Formula, Space group, System, Method, Remark, Result
"hydroxylated wurtzite ZnO(0001), with 5.6 bridging OH per nm²", -, "C atom (bonded to 2 O, and to O of the surface) of intact adsorbed CO2, coverage 0.92 per nm²", r2SCAN ΔSCF on r2SCAN+rVV10 geometries, "the slab has an unscreened polarization field; the slab's own field lowers the top's lines by roughly 0.2 eV against the substrate's; a bond of the surface opens; less sure, as electrons probably drifted into a level that the hole pulls down", "C 1s binding energy (referenced to the vacuum level of the adsorbate-free surface, calibrated to one measured line) 292.10 eV"
CH2OH* → CH2* + OH* on D0₂₃ ZrAl3(110) (Al-terminated), -, -, rev-vdW-DF2, not checked against measurements, reaction energy for separately adsorbed reactants and products -1.88 eV
m-HfO2, -, "Sn–Sn complex (Sn_Hf–Sn_Hf), charge-state-specific ground-state geometry", HSE06, not checked against measurements, "hydrostatic strain-induced shift in formation energy for charge state q = 0 at ΔV/V = -1.5% 8 meV; hydrostatic strain-induced shift in formation energy for charge state q = 0 at ΔV/V = +1.5% -16 meV; strain-induced shift in formation energy under -2% in-plane biaxial strain on (001), charge state q = 0 -173 meV; strain-induced shift in formation energy under +2% in-plane biaxial strain on (001), charge state q = 0 100 meV; ΔEf (q = 0) at -1% strain under uniaxial stress along [100] -2 meV; ΔEf (q = 0) at +1% strain under uniaxial stress along [100] 2 meV"
Pbca-ZrO2 (201) surface, -, "long axis along a, Δμ_H2O = -1.0 eV relative to an isolated molecule's energy at 0 K, lowest-energy termination", r2SCAN+rVV10, not checked against measurements, Γ_H2O 8.0 H2O per nm²
ZnTe (F-43m) with a substitutional bromine concentration of 1.1×10²¹ cm⁻³ (6.25% of the tellurium sublattice), -, "without spin-orbit coupling, r2SCAN+rVV10 cell size and shape kept as before doping, periodically spaced neutral dopants", TASK on r2SCAN geometries, not checked against measurements; the band is ill-defined at some k-points, band-unfolding weight on the Fermi surface 64 %; Br-derived fraction of the band at the Fermi level EF 5.2 %; host band weight on the substitution site before doping (at the Fermi surface) 2.9 %
reaction Si2Cl6* → 2 SiCl3* on Si-terminated PtSi(011) (axes b < a < c) precovered with 5.7 Cl per nm², -, periodic surface cell of 1.58 square nanometres, optB88-vdW//rev-vdW-DF2, "the same calculation in rev-vdW-DF2 missed its lab check on clean surfaces' barriers; the layer rearranges into a higher form than its reference, and a lower one may exist; a lower path, on which other bonds change too, may exist", transition-state energy relative to the gas-phase reactant 3.27 eV
amorphous Ga-Zn-O with Ga:Zn = 2:1, -, "O atom (of a hydroxyl; neighbours Ga at 1.88 Å (which has 4 O), Zn at 2.02 Å (4 O); H at 0.980 Å; 0.98 Å from the defect) at interstitial H (charge +1; as a hydroxyl; nearest metals Ga at 2.4 Å, Zn at 2.4 Å, Ga at 2.6 Å, Ga at 3.1 Å and Ga at 3.3 Å)", LAK ΔSCF on r2SCAN geometries, "a learned potential made the glass; without the cell's charged background, about 0.2 eV higher per unit of positive charge", O 1s core-level binding energy shift relative to the O average in the defect-free film 1.68 eV
rutile SnO2, P42/mnm, "Al on Sn's site next to Al on Sn's site, charge -1, spin 1/2, about Cs symmetry, nucleus: Sn with 6 O at 2.04 to 2.21 Å, 2.21 Å from the atom with the most spin", PBEsol on HSE06 geometries, the isotropic part lacks core polarization, isotropic component of the tin-119 hyperfine tensor 193 MHz; A_dip(¹¹⁹Sn) (A∥ = A_iso + 2A_dip) 5.96 MHz
amorphous In-Zn-O with In:Zn = 5:1, -, "O atom (neighbours In at 2.18 Å (which has 6 O), In at 2.18 Å (6 O), In at 2.39 Å (6 O), In at 2.50 Å (6 O)), defect-free, melt-quenched sample 2, broadened by 1 eV, energy scale aligned to the experimental peak of ZnO", r2SCAN with half a core hole, not checked against measurements; a learned potential made the glass, maximum cross-section σ_max of the 1st of 3 O K-edge absorption peaks 1.20 Mb; O K-edge absorption cross section at the 2nd of 3 peaks 0.87 Mb; peak absorption cross section σ_peak at the oxygen K edge (3rd peak out of 3) 0.94 Mb
AlN, F-43m, "in shear on (111) along [1-10], other stresses relaxed", r2SCAN, -, volumetric strain at a shear strain of 35% -6.6 %
amorphous Ga-Zn oxide (Ga:Zn = 1:5), -, "O atom (neighbours Zn at 2.00 Å (which has 4 O), Zn at 2.01 Å (4 O), Zn at 2.03 Å (4 O), Zn at 2.07 Å (4 O)), defect-free, quenched sample 1, 1 eV broadening, energy scale calibrated to ZnO's measured peak", r2SCAN with half a core hole, such values missed their lab check; a learned potential made the glass, onset energy of the oxygen K-edge NEXAFS spectrum at the 0.25 Mb level 531.51 eV; normalized first moment of the O K-edge XAS spectrum over 528–548 eV 538.65 eV; photon energy of the 1st of 2 absorption maxima at the oxygen K edge 534.5 eV; absorption peak position E_peak at the O K edge (peak 2 of 2) 537.3 eV
"In-Ga-Zn oxide (amorphous, 2:3:1 metal atomic ratio)", -, "In atom (with a share of the trapped electrons; neighbours O at 2.13, 2.20, 2.37 and 2.42 Å; nearest metal Zn at 2.82 Å; 5.24 Å from the defect) at interstitial H (charge -1; as a hydroxyl; nearest metals Ga at 2.5 Å, In at 2.7 Å, In at 2.8 Å, In at 3.0 Å and Ga at 3.0 Å)", r2SCAN ΔSCF, "not checked against measurements; a learned potential made the glass; it may ionize in a larger cell; metals trap two of the electrons, and in HSE06 such forms are almost never as stable as charge +1; without the cell's charged background, about 0.2 eV higher per unit of positive charge", In 3d core-level binding energy shift relative to the In average in the defect-free film -0.74 eV
α-cristobalite SiO2(101) surface with 4.9 single silanol groups per nm², -, "band of the C-H stretch of CH2 bonded to C and N (mixed with the antisymmetric C-H stretch of CH2 bonded to two C; the highest in wavenumber of 3 such; one mode per cell) at the reacting site after the step O-H* + SiMe3(NC4H8) → O-SiMe2(NC4H8)* + CH4, slab model with a cell area of 1.6 nm²", PBEsol, not checked against measurements; the product may have lower forms, infrared intensity per cell for polarization perpendicular to the surface 1.1 km/mol
4H-SiC, P6_3mc, "vanadium replacing Si paired with antisite C on the Si sublattice, 4H, charge +1, sites Si[4 C, 1.88–1.89 Å] and Si[4 C, 1.89–1.90 Å]", r2SCAN, such values missed their lab check, "initial-state shift in C 1s core-electron binding energy (ΔCEBE) from its perfect-crystal value, for a single atom 1.0 Å from the defect center 1.37 eV; initial-state shift in C 1s core-electron binding energy (ΔCEBE) from its perfect-crystal value, for a single atom 1.5 Å from the defect center 4.01 eV; C 1s ΔBE (initial state, defective minus perfect crystal, 2-atom average at 2.3 Å from the defect center) 1.18 eV; C 1s ΔBE (initial state, defective minus perfect crystal, 2-atom average at 2.5 Å from the defect center) 0.73 eV; initial-state shift in C 1s core-electron binding energy (ΔCEBE) from its perfect-crystal value, for a single atom 3.0 Å from the defect center 1.11 eV; initial-state shift in C 1s core-electron binding energy (ΔCEBE) from its perfect-crystal value, for a single atom 3.3 Å from the defect center 0.72 eV"
"In-Ga-Zn oxide (amorphous, 1:3:6 metal atomic ratio)", -, "Zn atom (bonded to 4 O at 1.88 to 2.06 Å), non-defective cell, melt-quench realization 8", HSE06 on r2SCAN geometries, "such values missed their lab check; a learned potential made the glass; the sign means little, as η is near 1", zinc-67 quadrupolar coupling C_Q 24.7 MHz
B on Si's site with added H near the interface of pseudomorphic Si0.75Ge0.25 on Si(001), -, 7.5 angstroms inside the silicon from interface 1, r2SCAN, one site in one model; not checked against measurements, "passivation reaction energy Er (products minus reactants) using H2 molecules as the reference, with the Fermi level halfway between the Si0.75Ge0.25 band edges 0.75 eV"
rutile GeO2, P4_2/mnm, "Zn interstitial defect, lowest-energy structure on the migration pathway", HSE06, not checked against measurements, "charge-state +2 relaxation volume, Fermi level pinned to the valence band edge 17.4 Å^3; ΔV_rel (q = +2, EF = EC) 34.3 Å^3"
single Ta adatom at a type-A step edge (square microfacet) of Os(0001), -, -, PBEsol, -, energy at the lower step edge relative to the terrace -1.609 eV
the reaction SiH3CH3* → CH3* + SiH3* on Ni/Si-terminated NiSi(111) precovered with 2.6 PF3 per nm², -, 1.16 nm² cell, RPBE//rev-vdW-DF2, -, activation energy of the reverse reaction from the separately adsorbed products 2.89 eV; transition-state energy relative to the gas-phase reactant 2.20 eV
β-Ga2O3, C2/m, "Li on Ga's site next to Si on Ga's site, in its lowest form at each charge", HSE06, the supercell may bias an open shell's anisotropy; its two charges lie on unlike sites or axes; not checked against measurements, (0/-1) charge transition level above the VBM at -1.5% hydrostatic volume change 1.359 eV; (0/-1) charge transition level above the VBM at +1.5% hydrostatic volume change 1.315 eV; thermodynamic transition level ε(0/-1) relative to the valence band maximum under -2% biaxial strain in the (001) plane 1.320 eV; thermodynamic transition level ε(0/-1) relative to the valence band maximum under +2% biaxial strain in the (001) plane 1.256 eV; ε(0/-1) − E_VBM under [100] uniaxial stress at -1% strain 1.321 eV; ε(0/-1) − E_VBM under [100] uniaxial stress at +1% strain 1.352 eV
amorphous In-Ga-Zn oxide (In:Ga:Zn = 5:1:6), -, "O atom (bonded to 1 In and 3 Zn; 2.92 Å from the defect) at an O vacancy with one H 2.6 Å away (charge -1; as H on metal; the missing O was bonded to 2 In and 2 Zn; the metals nearest to the vacant site are In at 1.6 Å, In at 1.9 Å, Zn at 2.6 Å, Zn at 2.7 Å and Zn at 2.9 Å)", HSE06 on r2SCAN geometries, "such values missed their lab check; a learned potential made the glass; it may ionize in a larger cell; metals trap two of the electrons, and in HSE06 such forms are almost never as stable as charge +1", ¹⁷O C_Q -2.00 MHz
NbSi2, P6_222, "vacancy-assisted Ti migration, at a Nb lattice site with a paired Nb vacancy, rich limits bounded by the pure elements or by spontaneously forming vacancies, no competing compounds included", r2SCAN, this method missed its lab check; an upper bound; diffusion in real samples may be far faster, diffusion activation energy at the equilibrium vacancy concentration under Nb-rich conditions 8.66 eV; diffusion activation energy at the equilibrium vacancy concentration under Si-rich conditions 7.06 eV
TiN(5 5 3) slab, Fm-3m, "Ti-terminated (111) terraces with unreconstructed steps, PBEsol-preferred edge termination at μ halfway between the pure-element limits, least-coordinated atom Ti with 3 neighbours, N-rich by 0.67 atoms per period relative to bulk plus terraces", LDA on rescaled PBEsol geometries, not checked against measurements, surface energy γ (chemical potentials midway between the pure elements' limits) 3.9 J m-2
gas-phase ligand-exchange reaction HfH(CH3O)3 + BH3 → HfH2(CH3O)2 + BH2OCH3, -, -, ωB97M-V//ωB97X-D3(BJ), not checked against measurements, enthalpy change of the reaction at 298 K 25.9 kJ/mol; free enthalpy of reaction ΔrG at 100 °C and 1 bar 15.6 kJ/mol; free enthalpy of reaction ΔrG at 200 °C and 1 bar 11.7 kJ/mol; free enthalpy of reaction ΔrG at 300 °C and 1 bar 7.6 kJ/mol; free enthalpy of reaction ΔrG at 400 °C and 1 bar 3.4 kJ/mol
the reaction MoH2Cp2* → MoH2(Cp)* + (Cp)* on Mo(321) precovered with 6.6 CO per nm², -, 1.67 nm² cell, r2SCAN+rVV10//rev-vdW-DF2, "the same calculation in rev-vdW-DF2 missed its lab check on clean surfaces' barriers; the barrier may be too high, as the path starts above the reactants' lowest state", "transition-state energy relative to the gas-phase reactant -3.24 eV; ΔΔE_TS (covered − clean, each vs. gas phase) 1.82 eV"
N vacancy close to the GaN(0001)/HfO2 interface, -, "distance from interface 1 1.5 Å, within GaN, (0001) Ga-face in contact with HfO2", r2SCAN, one site in one model; a metastable level in HSE06; the defect moves or rebonds away from this site; includes a wider rearrangement of the stack; the same calculation in HSE06 missed its lab check, +3/+2 CTL relative to the GaN VBM 1.20 eV; +2/+1 CTL relative to the GaN VBM 0.95 eV
amorphous In-Zn-O with In:Zn = 2:1, -, "In atom (bonded to 5 O at 2.10 to 2.16 Å), non-defective cell, melt-quench realization 7", HSE06 on r2SCAN geometries, "such values missed their lab check, which had only other elements; a learned potential made the glass", nuclear quadrupole interaction constant C_Q(¹¹⁵In) -135 MHz
Dy2O3, Ia-3, "Ce on Dy's site, on the 8a site with 6 O neighbours at a mean 2.28 Å", HSE06, less sure for a partly filled d or f shell; a charge may not be stable; the host's gap may be too narrow; not checked against measurements, acceptor ionization energy (0/-) 5.38 eV; (0/-) acceptor level below the conduction band 0.08 eV
AlN in the NaCl (B1) structure containing 12.5% strontium and 12.5% hafnium on the metal sites, -, "zero stress, one Al36Sr6Hf6N48 special quasirandom structure (SQS)", r2SCAN+rVV10, -, "Q_Bader(Al), mean 2.50 e; Q_Bader(Hf), mean 2.39 e; Q_Bader(Sr), mean 1.39 e; Q_Bader(N), mean -2.35 e"
surface step CH2CHCH* + O* → CHCHCH* + OH* on the (111) face of platinum, -, -, RPBE//rev-vdW-DF2, -, ΔE‡ from the separately adsorbed reactants 1.22 eV
rhombohedral perovskite LaAlO3, -, "vacancy–Mg complex (V_O–Mg_Al), charge-state-specific ground-state geometry", DD-r2SCAN, "rough, as the host's stress is far from linear; the supercell may bias an open shell's anisotropy; not checked against measurements", "lowest eigenvalue of the elastic dipole tensor in charge state 0 (positive for lattice expansion) 2.6 eV; intermediate eigenvalue of the elastic dipole tensor in charge state 0 (positive for lattice expansion) 7.4 eV; elastic dipole tensor, max. principal value (q = 0, > 0 for expansion) 7.8 eV"
amorphous Ga-Zn-O with Ga:Zn = 1:2, -, "O atom (bonded to 1 Ga and 2 Zn; 3.00 Å from the defect) at an O vacancy holding one H (charge +1; as H on metal; the missing O was bonded to 1 Ga and 2 Zn; nearest metals Ga at 1.7 Å, Zn at 2.0 Å, Zn at 2.1 Å, Ga at 3.0 Å and Zn at 3.4 Å)", LAK on r2SCAN geometries, such values missed their lab check; a learned potential made the glass, ¹⁷O C_Q 3.62 MHz